First-principles data

With MACE-MPA-0 (machine-learned potential), we obtain for Cu2SiS3 [Imm2] a bulk modulus K of 78 GPa.

With PET-OMAD-S (machine-learned potential), we obtain for CaAlAs [I4/mmm] (remark: doubtful: the cell is unstable against strain in DFT) a bulk modulus K of 55 GPa.